{"compound": "rock-salt ytterbium telluride(100) slab", "method": "r2SCAN+rVV10", "work function [eV]": 2.93}
{"compound": "lithium beryllium aluminum sulfide (LiBe₂AlS₄)", "space_group": "P2₁/c, monoclinic", "method": "r2SCAN meta-GGA", "density [g/cm³]": 2.20, "energy above competing phases [meV/atom]": 58, "cohesive energy [eV/atom]": 4.36}
{"compound": "chromium technetium carbide (Cr₃Tc₂C₄)", "space_group": "R3m, rhombohedral", "method": "phonons alone in r2SCAN, at 300 K", "mean free path of electrons at 300 K in r2SCAN, with any correction for spin-orbit coupling [nm]": 6.3, "phonon-limited resistivity at 300 K [μΩ cm]": 20.32}
{"compound": "rubidium iron chromium oxide (Rb₄FeCrO₈)", "space_group": "Pmn2₁, orthorhombic", "method": "r2SCAN+U", "calculated least direct gap [eV]": 2.22}
{"compound": "hafnium tin oxide (HfSnO₄)", "space_group": "P2/c, monoclinic", "method": "r2SCAN meta-GGA", "lattice thermal conductivity along a at 300 K by the Boltzmann equation in r2SCAN [W/(m K)]": 17.33, "lattice thermal conductivity along b at 300 K by the Boltzmann equation in r2SCAN [W/(m K)]": 12.66, "lattice thermal conductivity along c at 300 K by the Boltzmann equation in r2SCAN [W/(m K)]": 17.91, "free path beyond which half of the heat is carried at 300 K by the Boltzmann equation in r2SCAN [nm]": 76.9, "mean lattice thermal conductivity with one isotope of each element at 300 K by the Boltzmann equation in r2SCAN [W/(m K)]": 16.15, "share of the heat-carrying phonons' scattering that is by four-phonon collisions at 300 K by the Boltzmann equation in r2SCAN [%]": 2.8}
{"compound": "rubidium lithium erbium chloride (RbLi₂ErCl₆)", "space_group": "P312, trigonal", "method": "r2SCAN+rVV10", "shear modulus [GPa]": 9, "Young's modulus [GPa]": 24}
{"compound": "iridium ditelluride (IrTe₂)", "space_group": "Pnma, orthorhombic", "method": "vdW-DF-cx", "net magnetic moment [μB per atom]": 0.00}
{"compound": "silver magnesium scandium selenide (AgMgScSe₃)", "space_group": "R3m, rhombohedral", "method": "r2SCAN meta-GGA", "density [g/cm³]": 4.92, "cohesive energy [eV/atom]": 4.00}